Computed values

We ran HSE06 on r2SCAN geometries on an O atom (of a hydroxyl; neighbours In at 2.22 Å (which has 6 O), In at 2.24 Å (4 O), In at 2.46 Å (6 O); H at 1.004 Å; 1.0 Å from the defect) at interstitial H (charge -1; as a hydroxyl; nearest metals In at 2.5 Å, In at 2.6 Å, In at 2.7 Å, In at 2.8 Å and In at 2.9 Å) in a-In2O3 (remark: such values missed their lab check; a learned potential made the glass; it may ionize in a larger cell; metals trap two of the electrons, and in HSE06 such forms are almost never as stable as charge +1; includes a lasting rearrangement of the glass) and found that its quadrupole coupling C_Q of ¹⁷O is -3.64 MHz and its field-gradient asymmetry η is 0.28. We ran PBEsol ΔSCF on r2SCAN+rVV10 geometries on a Si atom (in Br2Si; bonded to 2 Br, and to O and Ir of the surface) of reacted SiBr4 (split into Br2Si (on Ir and O) and 2 × Br (on Ir)) on Ir(111) with one fcc-bound O atom per four top-layer Ir atoms (2×2 periodicity) (adsorbed at an areal density of 0.98/nm²) (remark: not checked against measurements; other products may be lower) and found that its core-level Si 2p3/2 binding-energy shift (relative to Si bonded to 4 Br in gaseous SiBr4, after adding the adsorbate-free surface's work function) is -3.13 eV. When β-Ga2O3 (C2/m) with substitutional Te_Ga at a concentration of 1.6×10²¹ cm⁻³ (4.17% of Ga sites) (neutral dopant in a periodic supercell, site coordinated by 6 O, undoped r2SCAN lattice parameters, C_s site symmetry, without SOC) is calculated with LAK on r2SCAN geometries (remark: not checked against measurements; another form is close in energy, and other methods may prefer it), the shift of the valence band edge on doping (aligned at the host's cores) is -0.032 eV, the spectral weight kept by the valence band edge is 93 %, the share of the valence band edge on Te is 0.1 % and the spin splitting of the valence band edge (minority minus majority) is 0.013 eV. When an N atom (in C6H17N2OZr; bonded to 2 C and Zr; one of 2 alike) of the adsorbed product of the step O-Zr(NEtMe)3* + H2O → O-Zr(NEtMe)2(OH)* + HNEtMe (earlier: Zr(NEtMe)4 binds at O-H and loses NEtMe as HNEtMe) on hydroxylated hexagonal La2O3(0001), with 10.0 OH per nm² (coverage 0.83 per nm²) is calculated with r2SCAN ΔSCF on r2SCAN+rVV10 geometries (remark: not checked against measurements; one of several forms of this termination; the surface is metastable, as it has a lower form; the product may have lower forms; a little less sure, as it converged slowly), the core-level N 1s binding-energy shift (relative to N bonded to 2 C and Zr in gaseous Zr(NEtMe)4) is -1.55 eV and the final-state (screening) part of the N 1s shift (relative to N bonded to 2 C and Zr in gaseous Zr(NEtMe)4) is -0.67 eV. We ran LAK on r2SCAN geometries on an O atom (bonded to 1 Ga and 3 Zn; 3.69 Å from the defect) at an O vacancy holding one H (charge +1; as H on metal; the missing O was bonded to 2 Ga and 1 Zn; nearest metals Ga at 2.1 Å, Zn at 2.4 Å, Ga at 2.5 Å, Ga at 2.6 Å and Zn at 3.2 Å) in amorphous oxide of Ga and Zn in the atomic ratio 2:1 (remark: such values missed their lab check; a learned potential made the glass) and found that its quadrupole coupling C_Q of ¹⁷O is -1.31 MHz. We ran r2SCAN on an O atom (bonded to 3 Ga; 2.94 Å from the defect) at an O vacancy holding one H (charge +1; as H on metal; the missing O was bonded to 1 In and 2 Ga; nearest metals Ga at 1.7 Å, Ga at 1.8 Å, In at 2.6 Å, Ga at 3.3 Å and In at 3.7 Å) in amorphous In-Ga oxide (In:Ga = 1:5) (remark: such values missed their lab check; a learned potential made the glass) and found that its quadrupole coupling C_Q of ¹⁷O is 4.91 MHz and its field-gradient asymmetry η is 0.08. We ran r2SCAN on r2SCAN+rVV10 geometries on a surface O atom (bonded to H, and to Ta of the adsorbate; donating an H bond to O; 1.1 Å above the adsorbate-free surface's top heavy atom) beside reacted TaBr5 (turned into Br5HOTa (with OH from the slab, with no bond to the surface)) on hydroxylated α-Al2O3(0001) slab carrying 15.3 bridging OH groups per square nanometer of surface (adsorbed at an areal density of 0.73/nm²) (remark: other products may be lower) and found that its Bader charge of O (ground state) is -1.27 e and its Bader charge of O (with the core hole, counting its charge) is -0.82 e. We ran r2SCAN+rVV10 on the band of the antisymmetric Si-C stretch of CH3 bonded to Si (mixed with the motion of the slab's own bonds; rock of CH3 bonded to Si; 2 modes per cell) at the reacting site before the step O-SiMe3* + HfCl4 → O-HfCl3* + SiMe3Cl (earlier: SiMe3(NMe2) binds at O-H and loses NMe2 as HNMe2) on α-cristobalite SiO2(101) surface with 4.9 single silanol groups per nm² (1.6 nm² per periodic cell) (remark: not checked against measurements; less sure, as it couples to atoms that were held) and found that its infrared intensity (per cell, field normal to the surface) is 0.4 km/mol. We ran r2SCAN on interstitial P in MgZnO2 (Pmc21) (an ordered alloy) (remark: the spin is unsure; a lower state may be missing) and found that its unpaired electrons (charge +5) is 0.0, its unpaired electrons (charge +3) is 0.0, its unpaired electrons (charge +1) is 0.0, its unpaired electrons (charge 0) is 1 and its unpaired electrons (charge -1) is 0.0. When an In atom (bonded to 5 O at 2.06 to 2.27 Å) in amorphous In-Ga-Zn oxide (In:Ga:Zn = 2:3:1) (defect-free, quenched sample 6) is calculated with r2SCAN with semicore states (remark: such values missed their lab check, which had only other elements; a learned potential made the glass), the quadrupole coupling C_Q of ¹¹⁵In is -248 MHz. We ran PBEsol on r2SCAN geometries on Os on C's site in MoC (P-6m2) (remark: not checked against measurements) and found that its solution energy (against bulk Os and diamond) is 7.60 eV. When the He–vacancy complex in Co (P6_3/mmc) (FM, He coordinated by 12 Co) is calculated with RPBE (remark: not checked against measurements), the binding energy of interstitial He to the vacancy (positive if they attract, without zero-point energy) is 2.50 eV and the binding energy of interstitial He to the vacancy (positive if they attract, with zero-point energy) is 2.52 eV. When F-43m ZnTe containing 5.6×10²⁰ cm⁻³ of Cl_Te defects (3.12% of Te sites) (without spin-orbit coupling, r2SCAN+rVV10 cell size and shape kept as before doping, periodically spaced neutral dopants) is calculated with TASK on r2SCAN geometries (remark: the same calculation in HSE06 missed its lab check), the calculated change in the band gap on doping (between the host-like band edges) is -0.275 eV. When an anatase TiO2 supercell of 16 formula units with 1 Gd and 1 Ta substituting for Ti (most favorable arrangement found, P1 symmetry, no external stress) is calculated with r2SCAN+rVV10 (remark: not checked against measurements), the shortest lattice constant is 3.806 Å, the middle lattice constant is 3.810 Å, the longest lattice constant is 9.748 Å, the volume per formula unit is 35.33 Å³ and the largest displacement from an ideal site is 0.29 Å. We ran DD-RSH-CAM on Au on Zr's site in ZrSiO4 (I41/amd) and found that its distance from the Au atom to its nearest neighbour, O (charge -1) is 2.00 Å, its displacement of the Au atom from the lattice site (charge -1) is 0.21 Å, its distance from the Au atom to its nearest neighbour, O (charge -2) is 2.21 Å, its displacement of the Au atom from the lattice site (charge -2) is 0.00 Å, its distance from the Au atom to its nearest neighbour, O (charge -3) is 2.32 Å and its displacement of the Au atom from the lattice site (charge -3) is 0.00 Å. When an ordered monolayer of the thiol C11H22S (R-SH → RS* + ½ H2, R = undec-10-enyl) on clean Ta(110) (surface density 3.72 molecules per nm², 2 in each cell) is calculated with optB88-vdW on rev-vdW-DF2 geometries (remark: not checked against measurements), the reaction energy per molecule (from the uncoated surface and the gas, negative if favourable) is -3.87 eV. We ran PBEsol on HSE06 geometries on Os substituting for Si in β-Si3N4 (P6_3/m) (charge +2, spin 1, about Cs symmetry, nucleus: Si with 4 N at 1.70 to 1.78 Å, 2.96 Å from the atom with the most spin) (remark: the ground state is unsure; the isotropic part lacks core polarization) and found that its isotropic ²⁹Si hyperfine coupling a is -15.4 MHz and its axial ²⁹Si hyperfine coupling b (A∥ = a + 2b) is -1.39 MHz. When an O vacancy with added S near the interface of orthorhombic Hf0.5Zr0.5O2(100) on amorphous SiO2 (0.7 Å into the orthorhombic Hf0.5Zr0.5O2 from interface 1) is calculated with HISS (remark: one site in one model; shallow levels aren't counted; the defect moves or rebonds away from this site; includes a wider rearrangement of the stack; a more oxidized form may be more stable), the stable charge with the Fermi level at the VBM of orthorhombic Hf0.5Zr0.5O2 is 6 e and the stable charge with the Fermi level at the CBM of orthorhombic Hf0.5Zr0.5O2 is 0.00 e. When Rh on Al's site in Al8SbAs7 (F-43m) (an ordered alloy, on the 16e site with 3 As + 1 Sb neighbours at a mean 2.49 Å) is calculated with r2SCAN, the Bader charge of the Rh atom (defect charge +2) is -0.14 e, the Bader charge of the Rh atom (defect charge +1) is -0.14 e and the Bader charge of the Rh atom (defect charge -1) is -0.22 e. When interstitial C in rhombohedral YOF (R-3m) is calculated with r2SCAN (remark: the spin is unsure; a lower state may be missing; this charge state isn't settled), the local moment on the C atom (charge +1, in its PAW sphere) is 0.35 μB and the local moment on the C atom (charge -1, in its PAW sphere) is 0.29 μB. When polar Pca2₁ Hf0.5Zr0.5O2 with cation-site fractions of 3.12% Mg and 6.25% Ta (relaxed lattice parameters and positions (zero stress), one Zr15Hf14Ta2MgO64 SQS, no configurational averaging) is calculated with HSE06, the mean static permittivity (at fixed strain) is 23.2, the static permittivity along the long axis a (at fixed strain) is 20.0, the static permittivity along b (at fixed strain) is 25.3 and the static permittivity along the polar axis c (at fixed strain) is 24.4. We ran r2SCAN+rVV10 on polar orthorhombic (Pca21) Hf0.25Zr0.75O2 with Al on 12.5% of the cation sites and compensating vacancies on 3.12% of the O sites (stress-free, one quasi-random Zr21Hf7Al4O62 cell, single domain, axis 1 the long one and 3 along the polarization as counted from fluorite) (remark: a more distorted form of the stress-free polar phase is lower) and found that its clamped-ion elastic constant C33 is 433 GPa. We ran LC-ωPBE-D3(BJ)/SMD//B3LYP-D4 on the aqueous oxidation of the Si-Ge bond of SiH(GeH3)(SiH3)-GeH3 (a cluster model of SiGe) by peracetic acid (3 further explicit waters, etchant at 1 mol/L, an alternative to the lowest path found, multistep oxidation) (remark: this method missed its lab check; rough, as a constrained structure stands in for a saddle; ωB97M-V's barriers for Ge and SiGe are far above those from measured etch rates) and found that its Gibbs energy barrier at 25 °C (largest rise from the reactants or any minimum reached first) is 142.9 kJ/mol. We ran rev-vdW-DF2 on the band of the antisymmetric C-H stretch of CH3 bonded to Si (6 modes per cell) at the reacting site after the step SiMe3(NMe2) → SiMe3* + NMe2* on clean Cu(110) (1.1 nm² per periodic cell) (remark: such values missed their lab check in r2SCAN+rVV10; the product may have lower forms) and found that its harmonic wavenumber (intensity-weighted mean) is 2989 cm-1. We ran rev-vdW-DF2 on H transfer from adsorbed CH2CHCCH to the Si/Ti-terminated C54-TiSi2(131) surface (unit cell with a < b < c) to give CH2CHCC* and H* (remark: not checked against measurements) and found that its reaction energy (each species adsorbed separately) is 0.32 eV. When Zr substituting for Al complexed with Zr substituting for Al in AlN (charge -1, spin 1/2, about Cs symmetry, nucleus: Al with 4 N at 1.87 to 1.89 Å, 2.82 Å from the atom with the most spin, mean of 2 alike) is calculated with DD-PBE0 on HSE06 geometries (remark: the isotropic part lacks core polarization), the isotropic ²⁷Al hyperfine coupling a is 1.35 MHz and the axial ²⁷Al hyperfine coupling b (A∥ = a + 2b) is 1.92 MHz. When He trapped at a vacancy of Co in CoSi (P213) (He next to 7 Si and 6 Co, including the vacancy's formation, He taken from He gas, removed Co referred to the pure element) is calculated with r2SCAN (remark: not checked against measurements), the solution energy (without zero-point energy) is 3.49 eV and the solution energy (with zero-point energy) is 3.62 eV. We ran harmonic transition-state theory on rev-vdW-DF2 on SiH2I2* dissociation to SiH2I* + I* on the (10-12) face of Si-terminated TaSi2 carrying 7.9 CH3 per nm² (slab cell with a surface area of 1.53 nm²) (remark: this method missed its lab check on clean surfaces' barriers; the surface itself rearranges; an adsorbed state may be short-lived; the layer rearranges into a higher form than its reference, and a lower one may exist; the layer has a lower arrangement that the search missed; a lower path, on which other bonds change too, may exist; the barrier may be too low, as DFT didn't follow the whole path) and found that its log10 of the backward rate constant in s⁻¹ (300 °C, per site at unit coverages) is -9.5. When Sb substituting for In in AlInP2 (P-4m2) is calculated with DD-RSH-CAM, the transition level above valence band (+2/+1) is 1.09 eV, the transition level below conduction band (+2/+1) is 1.28 eV, the transition level above valence band (+1/0) is 1.45 eV and the transition level below conduction band (+1/0) is 0.92 eV. When an adsorbed Re monomer on clean θ-TaN(0001) (Ta-terminated) is calculated with RPBE (remark: the same calculation in r2SCAN+rVV10 missed its lab check on barriers), the hopping diffusion barrier in the easiest direction is 0.352 eV. We ran transition-state theory on RPBE//r2SCAN+rVV10 on the reaction GeCl3* → GeCl2* + Cl* (decomposition of an adsorbed fragment; the group's Cl moves to a surface Ge atom that is two bonds from its site, and its Ge atom bonds to a surface Ge atom that is two bonds from its site) at the two atoms of one dimer (Ge-GeCl3 and Ge-Cl) on clean Ge(001)-(2×1) apart from the reaction site (in-plane supercell area 2.56 nm²) (remark: r2SCAN+rVV10 missed its lab check on barriers; a higher saddle may lie on the way; a state with two lone dangling bonds may have a lower, spin-polarized form; other bonds change too) and found that its log10 of the rate constant of crossing the barrier in s⁻¹ (300 °C) is 7.0, its log10 of the rate constant of crossing the barrier in s⁻¹ (400 °C) is 7.9 and its log10 of the rate constant of crossing the barrier in s⁻¹ (500 °C) is 8.6. We ran HSE06 on r2SCAN geometries on a Ga atom (bonded to 4 O; 3.60 Å from the defect) at an O vacancy (charge 0; the missing O was bonded to 2 Ga and 1 Zn; nearest metals Ga at 1.5 Å, Ga at 1.5 Å, Zn at 2.1 Å, Zn at 3.0 Å and Zn at 3.4 Å) in amorphous oxide of Ga and Zn in the atomic ratio 1:5 (remark: such values missed their lab check; a learned potential made the glass) and found that its quadrupole coupling C_Q of ⁷¹Ga is 14.8 MHz.